Calculated properties

* Ga<sub>2</sub>S<sub>2</sub>Se in R-3m, no. 166: r2SCAN+D3(BJ) volume 20 Å³ per atom